CuMg4Al9Si9O36 (P2)
functional: r²SCAN
electron m* at 2° relative to [10−1]: 0.67 mₑ
electron m* at 2° relative to [101]: 0.73 mₑ
b-axis electron effective mass: 1.0 mₑ

GaFe$_{2}$LaCa$_{2}$O$_{8}$ (Pm)
functional: r2SCAN+U
a-axis electron effective mass: 5.8 mₑ

PmPr$_{2}$Tl$_{3}$S$_{6}$ (C2/m)
functional: r2SCAN+rVV10
b-axis electron effective mass: 0.61 mₑ
a-axis electron effective mass: 0.61 mₑ
conduction-band effective mass normal to the (001) plane: 5.7 mₑ

potassium pentafluoroaluminate (K$_{2}$AlF$_{5}$) (P4/mmm)
functional: r²SCAN
in-plane (ab) electron effective mass: 0.64 mₑ
electron effective mass along c: 0.69 mₑ

LaCaNaF$_{6}$ (P3)
functional: r²SCAN
electron effective mass along c: 12 mₑ

NiHgAgF$_{6}$ (C2/c)
functional: r2SCAN+U
electron m* at 20° relative to [10−1]: 1.1 mₑ
electron m* at 8° relative to [101]: 8.2 mₑ

C22H14N8O14 (P-1)
functional: r2SCAN+rVV10
electron effective mass m$_{e}$* (11° off the b-axis): 5.6 mₑ
effective electron mass at 6° to the ab-plane normal: 16 mₑ
electron effective mass at 4° from the a axis: 35 mₑ

Au$_{3}$Na$_{2}$RbP$_{2}$ (R-3m)
functional: r²SCAN
in-plane (ab) electron effective mass: 0.20 mₑ
electron effective mass along c: 0.56 mₑ